formula & system & functional & remark & result \\
\hline
hydrogenated amorphous silicon (a-Si:H) containing 10% hydrogen (H$_{12}$Si$_{108}$ supercell) & reaction Si-H + CH3OH → Si-OCH3 + H2 of one molecule with one Si-H bond, bond length 1.49 Å at one typical site, Si under attack bonded to 1 H and 3 Si, leaving H to 1 Si & PBE0-D3(BJ) on r²SCAN+rVV10 geometries & a learned potential made the glass & theoretical HOMO–LUMO gap at Γ of the initial molecule-free cell 2.33 eV; theoretical Γ-point band gap of the supercell in the pre-reaction complex 2.33 eV; theoretical transition-state band gap at Γ 2.21 eV; theoretical cell bandgap at the Γ point after the reaction 2.33 eV \\
V atom occupying the Sn lattice site in an unsupported 1T-SnS$_{2}$ monolayer & - & dielectric-dependent range-separated hybrid r²SCAN & a charge is only barely stable; such values missed their lab check & (−/2−) thermodynamic transition level above the valence band edge 3.54 eV; (−/2−) thermodynamic transition level below the conduction band edge 0.04 eV; (-1/-2) charge transition level relative to the vacuum level -4.48 eV \\